DFT results

## elemental silicon-I, Co_Si, charge 0, spin 1/2, about C3v symmetry, nucleus: Si with 4 Si at 2.36 to 2.38 Å, 5.92 Å from the atom with the most spin, mean of 6 alike
HSE06 results
remark: not fully relaxed; may be spin-contaminated
Voronoi spin population of the atom: -0.019 electrons
atomic s spin population ρ_s (PAW sphere): -0.001 electrons
p-projected spin magnetization within the atom's PAW sphere: -0.009 electrons
N_d↑ − N_d↓ in the atom's PAW sphere: -0.001 electrons

## 4H-carborundum, Feᵢ, 4H polytype, charge +1, spin 3/2, about C3v symmetry, nucleus: C with 4 Si at 1.89 to 1.94 Å and 1 Fe at 2.36 Å, 2.36 Å from the atom with the most spin, mean of 3 alike
r2SCAN on HSE06 geometries results
Voronoi spin population of the atom: 0.041 electrons

## Si₂N₂O (disilicon dinitride oxide) (Cmc2₁), O_N–V_N, charge -1, spin 1/2, about C1 symmetry, nucleus: Si with 1 O at 1.68 Å, 2 N at 1.76 to 1.80 Å and 1 Si at 2.36 Å, 2.36 Å from the atom with the most spin
DD-PBE0 on HSE06 geometries results
Voronoi spin population of the atom: 0.211 electrons

## monoclinic hafnium dioxide (P2₁/c), Ti_Hf, charge -2, spin 1, about C1 symmetry, nucleus: Ti with 7 O at 2.14 to 2.34 Å, part of the defect and with the most spin
HSE06 results
Voronoi spin population of the atom: 1.616 electrons
atomic s spin population ρ_s (PAW sphere): 0.008 electrons
p-projected spin magnetization within the atom's PAW sphere: 0.011 electrons
N_d↑ − N_d↓ in the atom's PAW sphere: 1.516 electrons

## α-quartz SiO2 (P3221), Nb on Si's site, charge -1, spin 1, about C2 symmetry, nucleus: Si with 4 O at 1.58 to 1.63 Å, 3.17 Å from the atom with the most spin, mean of 2 alike
PBEsol on HSE06 geometries results
Voronoi spin population of the atom: 0.004 electrons

## zincblende SiGe, Hᵢ–Oᵢ, an ordered alloy, charge 0, spin 1/2, about Cs symmetry, nucleus: Si with 4 Ge at 2.38 to 2.40 Å, 2.38 Å from the atom with the most spin
r2SCAN on HSE06 geometries results
remark: this charge is never the stable one
Voronoi spin population of the atom: 0.052 electrons

## HfZrO₄ (hafnium zirconate) (Pc), Al_Hf–V_O, polar orthorhombic phase, Hf and Zr in alternate (001) planes, charge 0, spin 1/2, on the O site with 2 Hf and 2 Zr at a mean 2.19 Å, about C1 symmetry, nucleus: Hf with 6 O at 2.03 to 2.21 Å, with the most spin
r2SCAN on HSE06 geometries results
Voronoi spin population of the atom: 0.263 electrons

## β-trisilicon tetranitride, V_N–V_Si, charge 0, spin 1/2, on the N site with 3 Si at a mean 1.73 Å, about Cs symmetry, nucleus: Si with 4 N at 1.63 to 1.77 Å, 4.28 Å from the atom with the most spin, mean of 2 alike
PBEsol on HSE06 geometries results
Voronoi spin population of the atom: 0.004 electrons

## alpha-Al2O3 (R-3c), vacancy of Al, charge +2, spin 3/2, about C1 symmetry, nucleus: O with 4 Al at 1.88 to 2.04 Å, 5.12 Å from the atom with the most spin
r2SCAN on HSE06 geometries results
remark: a lower, rearranged state exists; the state is in doubt
Voronoi spin population of the atom: 0.196 electrons

## hafnon (hafnium(IV) silicate), V_Si, charge -2, spin 1, about C2 symmetry, nucleus: Hf with 8 O at 1.93 to 2.37 Å, 4.42 Å from the atom with the most spin, mean of 2 alike
PBEsol on HSE06 geometries results
remark: this charge is never the stable one
Voronoi spin population of the atom: 0.005 electrons